DFT results

## Mg1 O8 P2 Sn1 (C2/m, no. 12), calculated at 600 K
r²SCAN results
phonon frequency below which 50% of the heat is carried for a grain size of 100 nm: 101 cm-1
phonon frequency below which 90% of the heat is carried for a grain size of 100 nm: 302 cm-1

## Mn1 Sb1 Se4 (P2/m, no. 10), calculated at 300 K
r2SCAN+rVV10 results
phonon frequency below which 50% of the heat is carried for a grain size of 100 nm: 63 cm-1
phonon frequency below which 90% of the heat is carried for a grain size of 100 nm: 110 cm-1

## K2NiF4-type K₂ZnF₄, calculated at 300 K
r²SCAN results
phonon frequency below which 50% of the heat is carried for a grain size of 100 nm: 72 cm-1
phonon frequency below which 90% of the heat is carried for a grain size of 100 nm: 268 cm-1

## rhabdophane-type LaPO₄, calculated at 300 K
r²SCAN results
phonon frequency below which 50% of the heat is carried for a grain size of 100 nm: 63 cm-1
phonon frequency below which 90% of the heat is carried for a grain size of 100 nm: 194 cm-1